Computed values

According to revTPSS, P on the Se site (site 4 of 8) in a sheet of ordered Hf<sub>0.6</sub>Zr<sub>0.4</sub>S<sub>0.4</sub>Se<sub>1.6</sub> (doped with 12.5% phosphorus) has a theoretical largest gap near E<sub>F</sub> of 0.443 eV and a theoretical HOMO-LUMO energy gap ΔE<sub>HL</sub> of 0.000 eV. At the HSE06+D3(BJ) level, neutral Sb on the Cu site in YCu<sub>2</sub>Sb<sub>2</sub>S<sub>2</sub>O<sub>4</sub> (I4/mmm) (44-atom supercell, referenced to the pure elements) (remark: doubtful: it includes the strain energy of another functional's geometry) shows an energy of formation of 0.45 eV. According to HSE06, the (100) facet of strontium chromium oxide (Sr<sub>3</sub>Cr<sub>2</sub>O<sub>8</sub>) (C2) (8.6-Å-thick slab) (remark: doubtful: it includes the strain energy of another functional's geometry) has a γ<sub>surf</sub> of 0.55 J m-2. At the r2SCAN+rVV10 level, CaMn2As2 (P-3m1) shows a largest local magnetic moment (spin contribution) of 4.158 μB. According to HSE06, Bi on the Hf site (3-fold site) in Hf<sub>8</sub>C<sub>4</sub>N (R-3m) (1/16 substitution) has a ΔE<sub>sub</sub> of 4.49 eV. According to PBEsol, a neutral Ga monovacancy in Ga<sub>2</sub>SSe<sub>2</sub> (Imm2) (45-atom supercell) has a net spin magnetization integrated over the cell of 1 μB and a largest local magnetic moment (spin contribution) of 0.261 μB. At the LDA level, intermetallic Sc<sub>4</sub>Pd<sub>2</sub>NiZn (R-3m) shows a density of states N(E) averaged over approximately E<sub>F</sub> ± 0.4 eV of 0.777 states/eV per atom. According to MACE-MPA-0 (machine-learned potential), the (11-20) facet of Hf<sub>2</sub>Ti<sub>2</sub>C<sub>3</sub>N (R-3m) (6.3-Å-thick slab) has a γ<sub>surf</sub> of 2.88 J m-2.